DFT results

formula & symmetry & system & method & mean transverse strain [%] \\
\hline
Ca4ZnO5 & I4/mmm & uniaxial [001] strain of +1.5% & DFT (PBE) & -0.367 \\
K4SrSe2F2 & P4/mmm & +1.2% uniaxial strain along [001] & PBE+D3(BJ) & -0.009 \\
GeSi14C & P3m1 & uniaxial [11-20] strain of +1.6% & DFT (PBEsol) & -0.377 \\
Cd3ZnSe2Te2 & P3m1 & uniaxial [0001] strain of -1.5% & DFT (PBE) & 0.478 \\
Li6O2ClBr & P4/mmm & uniaxial [001] strain of +2.4% & DFT (PBE) & -0.615 \\
Zn3GaAlO6 & R3m & uniaxial [0001] strain of +3% & DFT (PBEsol) & -0.754 \\
K2TaNbO6 & P4/mmm & uniaxial [001] strain of -2.4% & DFT (PBE) & 0.394 \\
NbWS2Se2 & P-6m2 & +1.5% uniaxial strain along [0001] & PBE+D3(BJ) & -0.063 \\
CuAu-ordered Ga2PAs & - & uniaxial [001] strain of +1% & DFT (PBEsol) & -0.299 \\
Sn4S5Se3 & R3m & -1.5% uniaxial strain along [1-100] & DFT (r2SCAN) & 0.351 \\
hafnia (HfO2) & P4_2/nmc & uniaxial [001] strain of +1% & DFT (PBEsol) & -0.107 \\
Co3PdSi4 & R3 & uniaxial [0001] strain of +1% & DFT (PBE) & -0.311 \\
lithium nitrate (LiNO3) & R-3c & uniaxial [11-20] strain of +2.25% & DFT (PBEsol) & -0.474 \\
Mg4Zn3O7 & R-3m & uniaxial [0001] strain of +2.25% & DFT (PBEsol) & -0.476 \\
Fe7Ni & P-6m2 & uniaxial [0001] strain of -2% & DFT (PBEsol) & 0.353 \\
In4GaSb5 & R3m & uniaxial [11-20] strain of +0.5% & DFT (PBE) & -0.133 \\